Computed values

crystal, symmetry, system, theory, remark, result
Sc₂IrCoGa₄, Amm2, +1% (001) biaxial strain, r2SCAN meta-GGA, -, longest Ir bond length in the first coordination shell 2.894 angstrom; ε⊥ (normal to the (001) plane) -0.835 %
K₂BaIrO₅, Immm, +1% (001) biaxial strain, r2SCAN meta-GGA, doubtful, longest Ir bond length in the first coordination shell 1.948 angstrom
IrN₂, P2₁/c, -1% uniaxial deformation along [010], HSE06 hybrid DFT, -, longest Ir bond length in the first coordination shell 2.091 angstrom; average transverse strain 0.132 %
Zn5Ir6Al, Immm, -2% uniaxial strain along [100], r2SCAN meta-GGA, -, longest Ir bond length in the first coordination shell 2.625 angstrom; average transverse strain 0.653 %
Ru₂Ir₃Co, Amm2, +1% uniaxial deformation along [100], DFT (PBEsol), -, longest Ir bond length in the first coordination shell 2.746 angstrom; average transverse strain -0.247 %
IrSbP, P21/c, -0.8% biaxial strain in the (001) plane, HSE06 hybrid DFT, -, longest Ir bond length in the first coordination shell 2.821 angstrom; ε⊥ (normal to the (001) plane) 0.428 %
WIr₃Co₂, C2/m, -0.75% uniaxial deformation along [001], DFT (PBEsol), -, longest Ir bond length in the first coordination shell 2.749 angstrom; average transverse strain 0.266 %
Sr₂IrPtGa₄, Amm2, -0.75% (001) biaxial strain, r2SCAN meta-GGA, -, longest Ir bond length in the first coordination shell 2.550 angstrom; ε⊥ (normal to the (001) plane) 0.622 %
MgIrSn2, Cmcm, -, r2SCAN meta-GGA, -, longest Ir bond length in the first coordination shell 2.939 angstrom
IrCuAl₂, Cmme, -, r2SCAN meta-GGA, -, longest Ir bond length in the first coordination shell 3.156 angstrom
IrNiPd4, Amm2, -1.5% biaxial strain in the (001) plane, DFT (PBEsol), -, longest Ir bond length in the first coordination shell 2.723 angstrom; ε⊥ (normal to the (001) plane) 1.625 %
Ca₂IrGaO₆, C2/m, -0.75% (010) biaxial strain, r2SCAN meta-GGA, -, longest Ir bond length in the first coordination shell 1.973 angstrom; ε⊥ (normal to the (010) plane) 0.706 %